Computed values

polar orthorhombic HfO₂ (space group 29) with cation-site Lu at 6.25% and compensating O vacancies on 1.56% of the O sublattice (epitaxially strained to the (111) plane of the polar phase at 0% biaxial strain, in its own lowest-energy orientation, single Hf₃₀Lu₂O₆₃ SQS) was studied in PBEsol (remark: not checked against measurements), where its pseudocubic lattice parameter, shortest axis equals 5.028 Å, its intermediate axis length of the pseudocubic unit cell equals 5.073 Å and its long-axis lattice parameter of the pseudocubic cell equals 5.232 Å. polar orthorhombic Hf₀.₅Zr₀.₅O₂ (space group 29) with cation-site Ba at 3.12% and compensating O vacancies on 1.56% of the O sublattice (epitaxially strained to the (111) plane of the polar phase at -2% biaxial strain, in its own lowest-energy orientation, single Zr₁₆Hf₁₅BaO₆₃ SQS) was studied in r2SCAN (remark: not checked against measurements), where its pseudocubic lattice parameter, shortest axis equals 5.021 Å, its intermediate axis length of the pseudocubic unit cell equals 5.070 Å and its long-axis lattice parameter of the pseudocubic cell equals 5.239 Å. Within LDA, antipolar HfO₂ (orthorhombic, Pbca, No. 61) with site occupancies of 6.25% Gd (cation) and 3.12% F (anion) (σ = 0, single SQS configuration, Hf₃₀Gd₂O₆₂F₂) (remark: not checked against measurements) is found to have a pseudocubic lattice parameter, shortest axis of 4.973 Å, an intermediate axis length of the pseudocubic unit cell of 5.031 Å and a long-axis lattice parameter of the pseudocubic cell of 5.197 Å. Within r2SCAN, Sr/Mo co-doped orthorhombic Pbcn HfO₂ with 6.25% Sr and 6.25% Mo on the cation sites (σ = 0, single SQS configuration, Hf₂₈Sr₂Mo₂O₆₄) (remark: not checked against measurements) is found to have a pseudocubic lattice parameter, shortest axis of 4.945 Å, an intermediate axis length of the pseudocubic unit cell of 5.225 Å and a long-axis lattice parameter of the pseudocubic cell of 5.737 Å. tetragonal P42/nmc Hf₀.₅Zr₀.₅O₂ with Y substituting 12.5% of the cation sites and F substituting 6.25% of the anion sites (σ = 0, single SQS configuration, Hf₁₄Zr₁₄Y₄O₆₀F₄) was studied in r2SCAN (remark: not checked against measurements), where its pseudocubic lattice parameter, shortest axis equals 5.119 Å, its intermediate axis length of the pseudocubic unit cell equals 5.120 Å and its long-axis lattice parameter of the pseudocubic cell equals 5.250 Å. P42/nmc-phase ZrO₂ with 3.12% La and 3.12% Sc cation substitution, compensated by vacancies on 1.56% of the O sites (σ = 0, single SQS configuration, Zr₃₀LaScO₆₃) was studied in PBEsol (remark: not checked against measurements), where its pseudocubic lattice parameter, shortest axis equals 5.089 Å, its intermediate axis length of the pseudocubic unit cell equals 5.092 Å and its long-axis lattice parameter of the pseudocubic cell equals 5.175 Å. Within r2SCAN+rVV10, polar orthorhombic (Pca21) HfO2 with Y on 6.25% of the cation sites and compensating vacancies on 1.56% of the O sites (clamped to the polar phase's (111) plane at +2% biaxial strain, in its own lowest orientation, one quasi-random Hf30Y2O63 cell) (remark: not checked against measurements) is found to have a pseudocubic lattice parameter, shortest axis of 5.077 Å, an intermediate axis length of the pseudocubic unit cell of 5.107 Å and a long-axis lattice parameter of the pseudocubic cell of 5.287 Å. Sr:Hf₀.₅Zr₀.₅O₂, monoclinic P21/c, with Sr on 3.12% of cation sites, compensating V_O on 1.56% and uncompensated V_O on 1.56% of O sites (σ = 0, single SQS configuration, Zr₁₆Hf₁₅SrO₆₂) was studied in LDA (remark: not checked against measurements), where its pseudocubic lattice parameter, shortest axis equals 5.069 Å, its intermediate axis length of the pseudocubic unit cell equals 5.173 Å and its long-axis lattice parameter of the pseudocubic cell equals 5.225 Å. Within LDA, 3.12 cat.% Mg-doped tetragonal ZrO₂ (P42/nmc) with 1.56% compensating plus 3.12% uncompensated vacancies on the O sites (σ = 0, single SQS configuration, Zr₃₁MgO₆₁) (remark: not checked against measurements) is found to have a pseudocubic lattice parameter, shortest axis of 5.024 Å, an intermediate axis length of the pseudocubic unit cell of 5.024 Å and a long-axis lattice parameter of the pseudocubic cell of 5.093 Å. Within LDA, polar orthorhombic ZrO₂ (space group 29) with cation-site Lu at 6.25% and compensating O vacancies on 1.56% of the O sublattice (epitaxially strained to the (111) plane of the polar phase at -2% biaxial strain, in its own lowest-energy orientation, single Zr₃₀Lu₂O₆₃ SQS) (remark: not checked against measurements) is found to have a pseudocubic lattice parameter, shortest axis of 4.999 Å, an intermediate axis length of the pseudocubic unit cell of 5.026 Å and a long-axis lattice parameter of the pseudocubic cell of 5.168 Å. tetragonal (P42/nmc) ZrO2 with Al on 6.25% of the cation sites and Cl on 3.12% of the anion sites (stress-free, one quasi-random Zr30Al2O62Cl2 cell) was studied in PBEsol (remark: not checked against measurements), where its pseudocubic lattice parameter, shortest axis equals 5.087 Å, its intermediate axis length of the pseudocubic unit cell equals 5.092 Å and its long-axis lattice parameter of the pseudocubic cell equals 5.224 Å. Within r2SCAN, Y/Mo co-doped orthorhombic Pbcn HfO₂ with 12.5% Y and 6.25% Mo on the cation sites (σ = 0, single SQS configuration, Hf₂₆Y₄Mo₂O₆₄) (remark: not checked against measurements) is found to have a pseudocubic lattice parameter, shortest axis of 4.948 Å, an intermediate axis length of the pseudocubic unit cell of 5.237 Å and a long-axis lattice parameter of the pseudocubic cell of 5.766 Å. La-doped antipolar o-ZrO₂ (Pbca), La on 6.25% of cation sites, 1.56% compensating and 3.12% uncompensated V_O as fractions of O sites (σ = 0, single SQS configuration, Zr₃₀La₂O₆₁) was studied in PBEsol (remark: not checked against measurements), where its pseudocubic lattice parameter, shortest axis equals 5.038 Å, its intermediate axis length of the pseudocubic unit cell equals 5.100 Å and its long-axis lattice parameter of the pseudocubic cell equals 5.271 Å. HfO₂ in the polar orthorhombic phase (space group Pca2_1, No. 29) with uncompensated V_O on 3.12% of O sites (Hf₃₂O₆₂ supercell in its lowest-energy orientation, clamped to the +2% biaxially strained (111) plane of the polar phase) was studied in r2SCAN (remark: not checked against measurements), where its pseudocubic lattice parameter, shortest axis equals 5.072 Å, its intermediate axis length of the pseudocubic unit cell equals 5.074 Å and its long-axis lattice parameter of the pseudocubic cell equals 5.293 Å. Within r2SCAN+rVV10, antipolar orthorhombic (Pbca) HfO2 with Ca on 3.12% of the cation sites, compensating vacancies on 1.56% of the O sites and uncompensated vacancies on 3.12% of the O sites (stress-free, one quasi-random Hf31CaO61 cell) (remark: not checked against measurements) is found to have a pseudocubic lattice parameter, shortest axis of 4.991 Å, an intermediate axis length of the pseudocubic unit cell of 5.049 Å and a long-axis lattice parameter of the pseudocubic cell of 5.219 Å. Ba-doped tetragonal (P42/nmc) Hf₀.₅Zr₀.₅O₂ with Ba on 6.25% of cation sites and compensating vacancies on 3.12% of O sites (epitaxially strained to the (111) plane of the polar phase at 0% biaxial strain, in its own lowest-energy orientation, single Hf₁₅Zr₁₅Ba₂O₆₂ SQS) was studied in r2SCAN+rVV10 (remark: not checked against measurements; the tetragonal cell is distorted, and is tetragonal only on average), where its pseudocubic lattice parameter, shortest axis equals 5.103 Å, its intermediate axis length of the pseudocubic unit cell equals 5.171 Å and its long-axis lattice parameter of the pseudocubic cell equals 5.197 Å.